First-principles data

At the r²SCAN level, BaGaSbF (100) (P4/nmm) (4.8 Å film) shows a ⟨dNN⟩ of 2.634 Å, a separation of the film's two opposite outermost atomic planes of 2.889 Å and a shortest interatomic contact of 2.507 Å.

According to HSE, Cu₇Al₃ (C2/m) (remark: doubtful: it includes the strain energy of another functional's geometry) has a heat of formation of -0.2 eV/atom.

At the HSE level, ordered Ta₀.₅Nb₀.₅MoCo₅Al (Imm2) shows a D(E) averaged from about 0.4 eV below to about 0.4 eV above EF of 0.497 states/eV per atom and an alloy formation enthalpy from the Amm2 parent compounds TaMoCo₅Al and NbMoCo₅Al of 0.122 meV/atom.

According to HSE, neutral Clᵢ in Fr₂TaSCl₅ (I4mm) (36-atom cell) has a calculated widest gap in the density of states around EF of 2.542 eV, a calculated energy gap between occupied and unoccupied states of 0.000 eV, a net μ_spin per cell of 1 Bohr magnetons and a maximum spin magnetic moment on a single atom of 0.557 Bohr magnetons.

At the r2SCAN+D3(BJ) level, Br_Te in TaMo₃Se₇Te (P3m1) (1 in 4) shows a cell length a of 3.361 Å, a c-axis length of 25.98 Å, a ⟨d⟩ from the doped site to its 3 NNs of 2.591 Å and a per-atom volume change ΔV/V0 of -1.028 %.

At the r²SCAN level, Rb₂PdI₆ (I4/m) (remark: doubtful) shows a hole eff. mass (directional harmonic avg.) of 1.027 m_0.

At the LDA level, neutral Znᵢ in SrZnSbF (P4/nmm) (32-atom cell) (remark: doubtful) shows a net μ_spin per cell of 0.000 Bohr magnetons.

According to HSE, MgLaYAg (110) (P4mm) (5.3 Å film) has a calculated band gap Eg of 0.0 eV.

At the HSE level, neutral V_Se (next to 1 Ac, 2 Bi and 3 Na) in Na₂AcBiSe₄ (P2/m) (32-atom cell) shows a calculated energy gap between occupied and unoccupied states of 0.977 eV.

According to AM05+U, Li₂AgMnCl₆ (P1) has a calculated widest gap in the density of states around EF of 2.378 eV and a calculated energy gap between occupied and unoccupied states of 0.000 eV.

According to r2SCAN+rVV10, the (010) surface of Co2Pt2NiAl (C2/m) (7.4 Å film) (remark: doubtful: it includes the strain energy of another functional's geometry) has an E_surf of 2.4 J m-2.

At the HSE level, Cl_O in A-site-ordered perovskite LaCr₄Cu₃O₁₂ (1 in 24) (remark: doubtful) shows a net μ_spin per cell of 13 Bohr magnetons and a maximum spin magnetic moment on a single atom of 2.711 Bohr magnetons.